Computed values

α-Sn, pressure: 2 GPa | GGA-PBEsol | density of states at the Fermi level: 0.044 states/eV per atom
rhombohedral GaAl7 in R-3m | r²SCAN | density of states at the Fermi level: 0.382 states/eV per atom
hexagonal MoReTe4 in P-6m2, pressure: 3 GPa | rVV10 (remark: doubtful: the k-mesh, or the interpolation on it, may be too coarse) | density of states at the Fermi level: 0.642 states/eV per atom | near-EF spin polarization: 29.93 %
monoclinic PdPtGeSi in Pm, pressure: 2.5 GPa | r²SCAN | density of states at the Fermi level: 0.241 states/eV per atom
hexagonal CoAs6Te2 in P-62m | GGA-PBE (remark: doubtful) | density of states at the Fermi level: 0.550 states/eV per atom
Sn5Ga3 in R-3m | LDA | density of states at the Fermi level: 0.424 states/eV per atom
trigonal Ba2TiNbO6 in P-3m1 | LDA (remark: doubtful) | density of states at the Fermi level: 0.080 states/eV per atom
monoclinic TiSnSe4 in P2/m | PBE+D3(BJ) | density of states at the Fermi level: 0.290 states/eV per atom | G_VRH: 17.81 GPa | VRH Young's modulus: 46.26 GPa
rhombohedral TlInNP in R3m | LDA | density of states at the Fermi level: 0.187 states/eV per atom
rock-salt YP in Fm-3m | GGA-PBE | density of states at the Fermi level: 0.101 states/eV per atom
hexagonal GaAs in P63/mmc, pressure: 12 GPa | GGA-PBEsol | density of states at the Fermi level: 0.364 states/eV per atom
Nd2Au2GaBi in P-6m2 | r²SCAN | density of states at the Fermi level: 1.512 states/eV per atom | near-EF spin polarization: 76.12 % | maximum spin magnetic moment on a single atom: 3.392 μB
cubic Ta2MoZn in Fm-3m | LDA (remark: doubtful) | density of states at the Fermi level: 0.204 states/eV per atom | mean Fermi velocity ⟨vF⟩: 2.802 10⁵ m/s
tetragonal RuNiGa2 in P4/mmm, under +4.5% shear between [100] and [001] | r²SCAN | density of states at the Fermi level: 0.303 states/eV per atom | mean Fermi velocity ⟨vF⟩: 5.976 10⁵ m/s
HfRuN2 in P-3m1 | PW91 | density of states at the Fermi level: 0.695 states/eV per atom | mean Fermi velocity ⟨vF⟩: 2.043 10⁵ m/s
orthorhombic TiTa in Cmmm | LDA | density of states at the Fermi level: 1.732 states/eV per atom | mean Fermi velocity ⟨vF⟩: 3.694 10⁵ m/s
Pd2CuAg in C2/m | PW91 | density of states at the Fermi level: 0.515 states/eV per atom | mean Fermi velocity ⟨vF⟩: 5.715 10⁵ m/s
tetragonal BiVO4 in P-4m2, pressure: 10 GPa | r²SCAN | density of states at the Fermi level: 0.328 states/eV per atom
monoclinic Pd3Cd3Sb2 in Pm | LDA | density of states at the Fermi level: 0.379 states/eV per atom
tetragonal Pb2NbSnO6 in P4/mmm, pressure: 12 GPa | GGA-PBE | density of states at the Fermi level: 0.599 states/eV per atom
rhombohedral Ge2Sn3Si3 in R3m, pressure: 0.5 GPa | GGA-PBEsol | density of states at the Fermi level: 0.037 states/eV per atom
monoclinic MnTi2S2Se2 in C2/m | r2SCAN+rVV10 | density of states at the Fermi level: 0.341 states/eV per atom | near-EF spin polarization: -49.92 % | maximum spin magnetic moment on a single atom: 3.783 μB
ReSSe, atomically thin sheet | GGA-PBEsol | density of states at the Fermi level: 0.520 states/eV per atom | average two-dimensional elastic modulus E2D: 125.7 N/m
Mn3Pt in P63/mmc, +4.5% uniaxial strain along [1-100] | LDA | density of states at the Fermi level: 0.522 states/eV per atom | E_strained − E_unstrained: 26.88 meV/atom | applied uniaxial stress (σ > 0 for tension): 16.33 GPa